{"compound": "SrNiGe", "space_group": "P4/nmm", "method": "MACE-MPA-0 (machine-learned potential)", "G_VRH [GPa]": 23.10, "Young's modulus (Voigt–Reuss–Hill average) [GPa]": 58.21, "elastic constant C11 [GPa]": 101.7, "elastic constant C12 [GPa]": 8.93, "elastic constant C13 [GPa]": 32.26, "elastic constant C33 [GPa]": 39.20}
{"compound": "Sn2Se5", "space_group": "C2/m", "method": "DFT (PBEsol)", "G_VRH [GPa]": 10.73, "Young's modulus (Voigt–Reuss–Hill average) [GPa]": 27.22, "Voigt-Reuss-Hill Poisson ratio ν_VRH": 0.268, "longitudinal wave velocity of the polycrystalline aggregate [km/s]": 2.501, "speed of sound (shear waves, polycrystal) [km/s]": 1.407}